Computed values

YPdAl (P31m, No. 157), neutral Al vacancy defect, 27 atoms per supercell by r2SCAN -> mean radial shift ⟨Δr⟩ of the defect's first neighbours (negative if inward) 0.025 Å, max. displacement of host atoms 0.285 Å
Mg3ZnO4 (Pmmm), neutral O vacancy (site 2 of 3), 32-atom cell by PBEsol -> mean radial shift ⟨Δr⟩ of the defect's first neighbours (negative if inward) -0.040 Å, max. displacement of host atoms 0.280 Å
orthorhombic PtSi (Pnma), neutral Si-on-Pt antisite, 32-atom cell by PBEsol -> mean radial shift ⟨Δr⟩ of the defect's first neighbours (negative if inward) 0.015 Å, max. displacement of host atoms 0.210 Å
TiSiO$_4$ (F$\bar{4}$3m, No. 216), neutral Si vacancy defect, 24 atoms per supercell by PBEsol -> mean radial shift ⟨Δr⟩ of the defect's first neighbours (negative if inward) -0.058 Å, max. displacement of host atoms 0.058 Å